| Crystal | Case | Functional | Remark | A_iso(²⁹Si) [MHz] | Anisotropic ²⁹Si hyperfine constant b (A∥ = a + 2b) [MHz] |
|---|---|---|---|---|---|
| 3C-SiC | Au_{Si} center, 3C polytype, charge -1, spin 1, about C3v symmetry, nucleus: Si with 4 C at 1.85 to 1.90 Å, 3.09 Å from the atom with the most spin, mean of 6 alike | DFT-HSE06 | the ground state is unsure; the isotropic part lacks core polarization | 5.91 | -0.30 |